r²SCAN+rVV10//rev-vdW-DF2 predicts that Al(CH₃CH(CH₂)CH₃)2Cp adsorbed on Al-terminated Ni₂Al₃(101̄1) (remark: the same calculation in rev-vdW-DF2 missed its lab check; an adsorbate's ring lies on the surface, and has nearly left its metal) has a formation energy relative to gas-phase Al(CH₃CH(CH₂)CH₃)2Cp of -2.16 eV and a formation energy referenced to solid Al and gas-phase CH₄ and H₂ of 10.11 eV.
r²SCAN+rVV10 on rev-vdW-DF2 geometries predicts that an ordered monolayer of the carboxylic acid C12H24O2 (R-COOH → RCOO* + ½ H2, R = undecyl) on bare Ir(111) (remark: not checked against measurements; a thicker slab probably binds a little more strongly; a small difference, which magnifies errors) has a differential reaction energy per molecule from 3.93 to 4.49 molecules/nm² (negative = favorable) of -2.4 eV and a differential reaction energy per molecule from 4.49 to 5.24 molecules/nm² (negative = favorable) of -0.7 eV.
ωB97M-V//r²SCAN+rVV10 gives the reaction C2H4(g) → C2H4* (addition to dangling bonds; one C atom bonds to each site) at two top atoms that face each other across a trough (bare C and bare C) on otherwise hydrogen-terminated diamond(110) (lateral cell area of 1.07 nm²) (remark: not checked against measurements) an adsorption energy before reaction, E(adsorbed) − E(separated) of -0.22 eV and a reaction energy ΔE, separated reactants → product of -4.14 eV.
HSE06 ΔSCF predicts that an O atom (bonded to 1 H at 0.99 Å and 2 In at 2.08 to 2.14 Å; bonded to the added H; 1.0 Å into the amorphous InGaZnO4 from the interface) at a Ga vacancy with added 2 H (charge -1; 2.4 Å into the amorphous InGaZnO4 from the interface) in a stack of a-SiO₂ on a-InGaZnO₄ (remark: atoms' shifts narrowly missed their lab check; one small model of the interface; includes a wider rearrangement of the stack; atoms move off their sites) has an E_B(O 1s, with defect) − E_B(O 1s, same atom without defect) of 0.90 eV.
ωB97M-V with measured sublimation enthalpies and rev-vdW-DF2's formation energy of the solid predicts that the reaction ScCp3(g) + 1/2 Si3H8(g) → ScSi(s) + 1/2 cyclo[CH(SiH3)CHCHCHCH](g) + 5/2 CpH(g) (remark: this method missed its lab check) has a heat of reaction at 298 K (ΔH) of 1.27 eV.
ωB97M-V//r²SCAN+rVV10 predicts that the ligand transfer F* + SOCl2 → Cl* + SOFCl, which hands Cl to a top Zr atom (originally bonded to 6 F) on β-ZrF₄(1̄11) surface (A = 1.80 nm² per surface cell) (remark: r2SCAN+rVV10 missed its lab check on barriers; includes a rearrangement after desorption; the barrier may be largely the molecule's release from another site) has a max_(i<j) (E_j − E_i) along the reaction path, including desorption of 1.55 eV.
r²SCAN gives an O atom (bonded to 1 Ga and 2 Zn; 3.96 Å from the defect) at an O vacancy with one H 4.1 Å away (charge +1; as H on metal; the missing O was bonded to 2 Ga and 1 Zn; the metals nearest to the vacant site are Zn at 2.0 Å, Ga at 2.5 Å, Ga at 3.3 Å, In at 3.6 Å and In at 3.7 Å) in low-density a-InGaZnO₄ (ρ = 4.75 g/cm³) (remark: not checked against measurements; a learned potential made the glass; includes a lasting rearrangement of the glass; without the cell's charged background, about 0.2 eV higher per unit of positive charge; with the core hole its sign may differ) an initial-state O 1s core-level shift (CLS) from the mean O binding energy in the defect-free film of 0.08 eV and an initial-state contribution to the O 1s binding energy shift, referenced to the same atom with no defect present of -0.14 eV.
r²SCAN on HSE06 geometries gives the W_Hf–V_O complex in ordered Hf₀.₅Zr₀.₅O₂ (space group Pc, monoclinic) (polar orthorhombic phase, Hf and Zr in alternate (001) planes, charge +1, spin 1/2, on the O site with 2 Hf and 2 Zr at a mean 2.19 Å, about C1 symmetry, nucleus: Zr with 7 O at 2.02 to 2.27 Å, 3.44 Å from the atom with the most spin) (remark: hardly checked against measurements for such a metal; the isotropic part is numerically unsure by about 3 MHz; the isotropic part lacks core polarization; in a test radical the isotropic part was over 25% off the all-electron value) an isotropic component of the ⁹¹Zr hyperfine tensor of -5.42 MHz.
PBEsol on HSE06 geometries predicts that the Y_Al–Zr_Al complex in 2H-AlN (charge -1, spin 1, about Cs symmetry, nucleus: Zr with 5 N at 2.10 to 2.79 Å, part of the defect and with the most spin) (remark: sensitive to the k-mesh) has a spin density integrated over the atom's Voronoi cell of 0.822 electrons.
r²SCAN on HSE06 geometries gives the Nb_Sn–V_Sn complex in cassiterite (O₂Sn) (charge -2, spin 1/2, about C1 symmetry, nucleus: Nb with 6 O at 1.80 to 2.17 Å, part of the defect, 5.02 Å from the atom with the most spin) a spin density integrated over the atom's Voronoi cell of 0.000 electrons.
r²SCAN ΔSCF on r²SCAN+rVV10 geometries predicts that a surface Al atom (bonded to 6 Ru and 3 Al, and to Ru of the adsorbate; 0.2 Å below the adsorbate-free surface's top heavy atom; one of 2 alike) beside intact adsorbed (benzene)(1,3-cyclohexadiene)ruthenium on clean RuAl(110) surface (areal coverage of 1.00 per square nanometer) (remark: its lab check passed, but had no case like this; partly dissociated, with a bond stretched by over 18%; at best metastable, as a reacted form is lower) has an Al 2p3/2 binding energy shift relative to the substrate peak of -0.12 eV, an initial-state contribution to the substrate-referenced aluminum 2p3/2 binding-energy shift of 0.06 eV and a ΔBE_final(Al 2p3/2) vs. substrate peak of -0.18 eV.
r²SCAN+rVV10 gives one N2 molecule in As₂Se₃ in non-crystalline form (at the top of the barrier in one periodic cell's bottleneck, closest contact 2.96 Å between N of the gas and As of the glass, opening centred 2.2 Å from the nearest atom of the undisturbed structure) (remark: a learned potential made the glass; a lower path may be missing) a net Bader charge on the molecule of -0.11 e, a molecular bond length of 1.116 angstrom, a Δr_max of the host atoms of 1.17 angstrom and a deformation energy of the glass of 0.61 eV.
PBE0-D3(BJ)/SMD//B3LYP-D4 gives the aqueous-phase oxidation of Zn(OH)(H₂O)₂-TeH (a model cluster for ZnTe) with Br₂ at the Zn-Te bond (3 extra explicit H2O, [etchant] = 1 M, multistep oxidation pathway) (remark: this method missed its lab check; a structure keeps a stray imaginary mode; includes the metal's uptake of water; the metal may hold too few waters) a G(product complex) − G(separated reactants) at 25 °C of -199.4 kJ/mol.
r²SCAN gives Bi diffusion along the coincidence interface of Cu(111) with Ru(0001) (matched at 13:12 surface cells, rotated by 16.1°, Ru strained by -2.7% and -2.7%) (remark: this method missed its lab check; an idealized interface) a diffusion barrier of the Bi_CuV_Cu pair along [1̄01] of 1.22 eV and a diffusion barrier of the Bi_CuV_Cu pair along [12̄1] of 1.22 eV.
PBEsol on HSE06 geometries predicts that W_Ti in rutile (O₂Ti) (charge 0, spin 1, about Cs symmetry, nucleus: Ti with 6 O at 1.99 to 2.06 Å, with the most spin) has a spin density integrated over the atom's Voronoi cell of 0.407 electrons.
r²SCAN gives an O atom (bonded to 2 In and 1 Ga; 2.91 Å from the defect) at interstitial H (charge -1; as H on metal; nearest metals In at 1.8 Å, In at 2.0 Å, Ga at 2.8 Å, Ga at 2.8 Å and In at 3.2 Å) in indium gallium oxide (amorphous, 1 In per 5 Ga) (remark: not checked against measurements; a learned potential made the glass; usually not the lowest form at this charge; includes a lasting rearrangement of the glass; without the cell's charged background, about 0.2 eV higher per unit of positive charge; with the core hole its sign may differ) an initial-state O 1s core-level shift (CLS) from the mean O binding energy in the defect-free film of -0.27 eV and an initial-state contribution to the O 1s binding energy shift, referenced to the same atom with no defect present of -0.01 eV.